compound  space group  theory  optical birefringence  refractive index
ordered Ga₀.₅Al₀.₅Sb  P-4m2  HSEsol, of the electrons alone, at long wavelengths  0.002  3.422
wolframite-type ScTaO4  P2/c  HSE06, of the electrons alone, at long wavelengths  0.091  2.078